First-principles data

According to DFT (r2SCAN), AgInS4Se2Sn2 (I41/amd) has a volume of 24 Å³ per atom.
At the hybrid DFT (HSE06) level, In3LuO9Y2 (P63cm) shows a volume of 14 Å³ per atom.
At the DFT (r2SCAN) level, IrNi3Pt2 (P3m1) shows a volume of 13 Å³ per atom.
According to DFT (r2SCAN), Th4Ru3 (I-43d) has a volume of 24 Å³ per atom.